We ran r²SCAN+rVV10 on the reaction O-H* + HfCl4 → O-HfCl3* + HCl at a full inhibitor layer of bis(dimethylamino)dimethylsilane (bound by SiMe2(NMe2)2 + H* → SiC4H12N* + C2H7N; 2.1 per nm²), less one molecule per cell, on non-crystalline SiO2 with 4.1 surface OH groups per square nanometer (lateral cell area: 1.45 nm²) (remark: not checked against measurements; an unconfirmed saddle; one patch of a glass that a learned potential made; the reference layer relaxed to a lower form; the slab has a lower form) and found that its transition-state energy referenced to the reactants at infinite separation is -0.45 eV, its surface reaction barrier starting from the adsorbed state is 0.71 eV and its change in transition-state energy on inhibition, inhibited minus uninhibited, most favourable site on each surface is 0.28 eV. We ran rev-vdW-DF2//r²SCAN+rVV10 on the reaction N-H* + MoOF4 → N-MoOF3* + HF at a full inhibitor layer of acetic acid (bound by AcOH + NH2* → C2H3O2* + NH3; 4.3 per nm²), less one molecule per cell, on amorphous Si3N4 with 4.3 NH2 and 4.3 NH per nm² (1.16 nm² cell) (remark: not checked against measurements; its edge-sharing tetrahedra may be unusually reactive; one patch of a glass that a learned potential made; the slab has a lower form) and found that its transition-state energy referenced to the reactants at infinite separation is 0.09 eV, its surface reaction barrier starting from the adsorbed state is 1.15 eV, its change in transition-state energy on inhibition, inhibited minus uninhibited, most favourable site on each surface is 0.68 eV, its ΔE_r for forming the adsorbed products from the non-interacting reactants is -0.62 eV and its reaction energy from the separated reactants to the separated products is -0.09 eV. We ran r²SCAN+rVV10 on the reaction MoO2Cl2 → MoOCl2* + O* at a full inhibitor layer of phenol (bound by phenol → C6H5O* + ½ H2; 2.6 per nm²) on bare Mo(110) (1.54 nm² cell) (remark: not checked against measurements; from a constrained structure, not a true saddle) and found that its transition-state energy referenced to the reactants at infinite separation is -0.90 eV, its surface reaction barrier starting from the adsorbed state is 0.18 eV and its change in transition-state energy on inhibition, inhibited minus uninhibited, most favourable site on each surface is 4.26 eV. We ran optB88-vdW//r²SCAN+rVV10 on the reaction Hf(OtBu)4 → Hf(OtBu)3* + OtBu* (Hf(OtBu)4 = tetrakis(tert-butoxo)hafnium) at a full inhibitor layer of 3-hexyne (bound by hexyne → C6H9* + ½ H2; 2.7 per nm²), less one molecule per cell, on pristine Cu(111) (lateral cell area: 1.48 nm²) (remark: not checked against measurements; the inhibitors move aside, over an unknown barrier) and found that its transition-state energy referenced to the reactants at infinite separation is 0.85 eV, its surface reaction barrier starting from the adsorbed state is 2.22 eV, its change in transition-state energy on inhibition, inhibited minus uninhibited, most favourable site on each surface is 1.61 eV and its ΔE_r for forming the adsorbed products from the non-interacting reactants is -0.11 eV.